{"compound": "InGaZnO4 with an amorphous structure", "system": "O atom (bonded to 1 In, 1 Ga and 2 Zn; 3.37 Å from the defect) at an O vacancy holding one H (charge +1; as H on metal; the missing O was bonded to 3 In and 1 Ga; nearest metals In at 2.1 Å, In at 2.2 Å, Ga at 2.3 Å, In at 2.3 Å and Ga at 3.3 Å)", "method": "r2SCAN", "remark": "not checked against measurements; a learned potential made the glass; without the cell's charged background, about 0.2 eV higher per unit of positive charge; with the core hole its sign may differ", "initial-state O 1s binding energy relative to the average for oxygen in the defect-free film [eV]": 0.06, "initial-state ΔBE(O 1s) vs. the same atom without the defect [eV]": 0.03}